First-principles data

Task: estimate the r2SCAN shifted to the HSE06 gap result for Mg3SrSiN4 (I41/a, tetragonal).
Answer: direct absorption onset at α = 1 μm⁻¹ 4.30 eV, calculated excess of the optical onset over the energy gap 0.54 eV, direct absorption onset at α = 10 μm⁻¹ 4.55 eV, α_direct at λ = 589 nm 0.00 per μm and maximum theoretical PV efficiency for a 0.5-micrometer-thick absorber (direct absorption only) 0.0 %

Task: estimate the r2SCAN result for Ba2CaB6O12 (R-3c).
Answer: shear modulus μ 21.3 GPa, modulus of elasticity in tension 56.6 GPa, Poisson ratio 0.33, mass density 3.61 g/cm^3, modulus of hydrostatic compression 48.4 GPa and universal anisotropy index A^U 7.8

Task: estimate the r2SCAN+rVV10 result for Sn2AgSe4 (I-4, tetragonal).
Answer: ε1 at 633 nm 9.2 and dielectric loss factor ε″ at 633 nm wavelength 4.0

Task: estimate the r2SCAN result for Tc2RbCs3O8 (C2/m, monoclinic).
Answer: volume magnetization μ0M 0.075 T